Calculated properties

Formula & Symmetry & System & Functional & Remark & Result & measured \\
\hline
NbAg & P4/nmm & - & r2SCAN meta-GGA & - & volumetric mass density 9.307 g/cc; average nearest-neighbor distance ⟨d_NN⟩ 2.791 angstrom; lattice parameter a 3.425 angstrom; c 6.107 angstrom; average of the 14 shortest interatomic distances from the Ag site 3.057 angstrom & - \\
Ba2Zn2GeSn & P-6m2 & - & SevenNet-l3i5 (machine-learned potential) & - & polycrystalline shear modulus in the Voigt-Reuss-Hill approximation 16.06 GPa; Young's modulus (Voigt–Reuss–Hill average) 41.91 GPa; C11 68.92 GPa; C12 30.19 GPa; C13 24.58 GPa; C33 39.99 GPa & - \\
Nb3TeSe5 & Cm, no. 8 & - & HSE06+D3(BJ) & - & average DOS within approximately ±0.2 eV of the Fermi level 0.308 states/eV per atom & - \\
MgCoGe & P4/nmm, no. 129 & - & PET-OMat-S (machine-learned potential) & - & C44 35.74 GPa; ν_H 0.285; polycrystalline P-wave velocity 5.191 km/s; isotropic aggregate V_S 2.846 km/s; Debye temperature from elastic wave velocities 377.8 K & - \\
CaYIr2Ga & Imm2, no. 44 & - & r2SCAN meta-GGA & - & mean atomic volume 20.2 Å3/atom & - \\
LiLa2FeO6 & R-3, no. 148 & -2% isotropic strain within the (11-20) plane & DFT (PBEsol) & not the ground state; doubtful & orientationally averaged effective hole mass (harmonic average) 1.101 mₑ & - \\
Ba2HfOS3 & Immm, no. 71 & -1% isotropic strain within the (001) plane & SevenNet-0 (machine-learned potential) & - & mean atomic volume 24.1 Å3/atom & - \\
Zr3Ta5N6 & C2/m, no. 12 & - & r2SCAN+SOC & - & enthalpy of formation -1.20 eV atom⁻¹ & - \\
PtTe2O6F2 & P-3, no. 147 & - & rev-vdW-DF2 & - & average DOS within approximately ±0.4 eV of the Fermi level 0.385 states/eV per atom & - \\
lakargiite (calcium zirconate) & - & (010) in-plane biaxial strain of +2.4%, no out-of-plane cell relaxation & DFT (PBEsol) & - & theoretical band-gap energy 3.86 eV & - \\
CoNi3Au3In3 & P3m1, no. 156 & - & SevenNet-l3i5 (machine-learned potential) & - & mean atomic volume 17.4 Å3/atom & - \\
chalcopyrite zinc silicon arsenide & - & -2.4% isotropic strain within the (110) plane & HSEsol & - & theoretical minimum direct energy gap 1.412 eV & unstrained ZnSiAs2 (chalcopyrite, I-42d): smallest direct gap = 2.13 eV (300 K, A transition, pseudodirect material) \\